First-principles data

| Formula | Symmetry | Case | Functional | Remark | Highest zone-center phonon [cm⁻¹] |
|---|---|---|---|---|---|
| OsO₂F₄ | P6₁ | (0001)-plane biaxial strain: +0.5% | HSE06+D3(BJ) | without LO-TO splitting | 1072 |
| Al₂Cu₅Ca₂ | P4/mmm | - | LDA | without LO-TO splitting | 355 |
| Cd5SnS5Se | P3m1 | - | MACE-MPA-0 (machine-learned potential) | without LO-TO splitting | 244 |
| ordered Zr₁.₅Ti₀.₅CIn | P3m1 | - | PBEsol | without LO-TO splitting | 602 |
| Al3AsS3 | Cm | - | PBEsol | without LO-TO splitting | 502 |
| GaAgMg₂SeO₃ | Cm | - | PBEsol | without LO-TO splitting | 601 |
| Ag₂Ca₂STeF₂ | P4mm | - | r²SCAN+rVV10 | without LO-TO splitting | 326 |
| Al₂NiMn | P4/mmm | - | HSE06 | doubtful: the result may have an error that comes from the set-up or the analysis; without LO-TO splitting | 277 |
| TaVS₄ | P2/c | - | r2SCAN | without LO-TO splitting | 428 |
| RuScSrBaO₆ | F-43m | - | HSE06 | not the ground state; without LO-TO splitting | 813 |
| Sc₄CP₂ | I4/mmm | - | PBEsol | without LO-TO splitting | 671 |
| GaNaAsH | P6₃mc | - | PBEsol | without LO-TO splitting | 1619 |
| CoAu₇ | Fm-3m | - | HSE06 | not the ground state; without LO-TO splitting | 155 |
| Pt₂Mn | Pnma | - | MACE-MPA-0 (machine-learned potential) | without LO-TO splitting | 213 |
| Mn₃LaO₄ | Pm-3n | - | HSE06 | without LO-TO splitting | 455 |
| C₇H₅As | Pc | - | PET-OMAD-S+D3(BJ) (machine-learned potential) | without LO-TO splitting | 3250 |